Simulation summary

[PBE0-D3(BJ)] gas-phase reaction LaCl2(NMe2) → LaCl2 + NMe2 (remark: not checked against measurements): DH_298 (bond dissociation enthalpy) = 355.8 kJ mol⁻¹, entropy of reaction, ΔS_rxn (T = 298 K, P = 1 bar) = 171 J/(mol K)
[r²SCAN-D4//PBE0-D3(BJ)] gas-phase reaction Ge(NMe2)(OH)3 → Ge(NMe2)(OH)2 + OH (remark: not checked against measurements): DH_298 (bond dissociation enthalpy) = 402.0 kJ mol⁻¹
[PBE0-D3(BJ)] gas-phase reaction TaCl5(SMe2) → TaCl5 + Me2S (remark: not checked against measurements): DH_298 (bond dissociation enthalpy) = 91.1 kJ mol⁻¹, entropy of reaction, ΔS_rxn (T = 298 K, P = 1 bar) = 162 J/(mol K)
[CCSD(T)//PBE0-D3(BJ)] gas-phase reaction V(tBu)Cl3 → VCl3 + tBu (remark: the program warned about an electronic state): DH_298 (bond dissociation enthalpy) = 201.1 kJ mol⁻¹
[PBE0-D3(BJ)] the gas-phase reaction InH2(SMe) → InH2 + SMe (remark: not checked against measurements): DH_298 (bond dissociation enthalpy) = 297.5 kJ mol⁻¹, entropy of reaction, ΔS_rxn (T = 298 K, P = 1 bar) = 146 J/(mol K)
[r²SCAN-D4//PBE0-D3(BJ)] the gas-phase reaction GeMe3(NEt2) → GeMe2(NEt2) + Me: DH_298 (bond dissociation enthalpy) = 289.9 kJ mol⁻¹
[CCSD(T)//PBE0-D3(BJ)] gas-phase reaction ZnCl(acac) → ZnCl + acac, acac: acetylacetonato (remark: not checked against measurements): DH_298 (bond dissociation enthalpy) = 420.8 kJ mol⁻¹
[r²SCAN-D4//PBE0-D3(BJ)] the gas-phase reaction InCl2(Me-amd) → InCl2 + Me-amd, Me-amd: N,N'-dimethylacetamidinato (remark: not checked against measurements): DH_298 (bond dissociation enthalpy) = 314.9 kJ mol⁻¹